Calculated properties

| compound | space group | case | theory | density of states within about 0.2 eV of the Fermi energy [states/eV per atom] | mean Fermi velocity ⟨vF⟩ [10⁵ m/s] | energy relative to the unstrained structure [meV per atom] | ⟨σ∥⟩ (tension positive) [GPa] |
|---|---|---|---|---|---|---|---|
| ZrIn3 | I4/mmm | +2.4% biaxial strain in the (001) plane, other dimensions held | MS-PBEl | 0.399 | 5.954 | 16.16 | 4.601 |